ZnGeTeO6 (P321) was studied in HSE06, where its energy of formation equals -1.32 eV per atom.

Within r2SCAN, triclinic As2MgO10Rb2W (P1) is found to have a net moment of 0.00 μB per atom.

Within r2SCAN, Sr2Ni9Zn (Cmmm) is found to have a largest atomic moment of 0.65 μB, a magnetisation of 0.25 T, a size of the spin polarisation at Fermi level of 64 % and a lead of parallel spins over the best other order of 31 meV per magnetic atom.

SrErF5 (P21/c) was studied in r2SCAN+rVV10, where its volume equals 13.1 Å³ per atom.

Within r2SCAN, V5Al4 (I4/mmm) is found to have a largest atomic moment of 0.93 μB, a magnetisation of 0.00 T, a size of the spin polarisation at Fermi level of 0.00 % and a lead of parallel spins over the best other order of -7 meV per magnetic atom.

Within r2SCAN+rVV10, tetragonal La2PbTe4 (I-42d) is found to have an elongation of the equilibrium shape of 1, a flatness of the equilibrium shape of 1.018, a share of the equilibrium shape on its main form of face of 45 %, a mean surface energy of the equilibrium shape of 0.53 J/m², a formation energy of a 5 nm particle of -1.315 eV per atom and a sphericity of the equilibrium shape of 0.95.

Within r2SCAN, the (112) surface of tetragonal Al2Ga2Sr (I4/mmm) is found to have a surface energy of 0.76 J/m².

orthorhombic GdTe6U (Amm2) was studied in r2SCAN+rVV10, where its volume equals 30.5 Å³ per atom.